formula  space group  theory  remark  CBM effective mass [m_e]
YCd2PO6  R-3, no. 148  DFT-PBEsol  -  0.33
Cs2NaP  P63/mmc  DFT (LDA)  doubtful: it relaxed to a cell whose proportions differ from the given one's by over 8%  0.18
IrSF  P3m1, no. 156  optPBE-vdW  -  1.32
LiCdSb  P63mc  TASK  -  0.07
WZn3N4  I-42m, no. 121  DFT-PBEsol  -  0.65
AlInScN3  P3m1, no. 156  DFT-PBEsol  -  0.52
AlKSi  P-6m2, no. 187  DFT-PBEsol  doubtful: the gap is so narrow that the bands may be inverted  0.30
CdSrRb2Cl6  Fm-3m, no. 225  AK13  -  0.75